First-principles data

Task: estimate the HSE03 result for Ba4Zn6AlTlSn8 (I-42m).
Answer: calculated bandgap energy 0.00 eV

Task: estimate the optB86b-vdW result for Cu3Mg (Pm-3m).
Answer: calculated bandgap energy 0.00 eV

Q: What does HSE06 give for tetragonal SrLi2GeSe4 (I-42m)?
A: The calculated bandgap energy is 2.28 eV.

Task: estimate the r2SCANh result for orthorhombic In4PAsSb2 (Aem2).
Answer: calculated bandgap energy 0.49 eV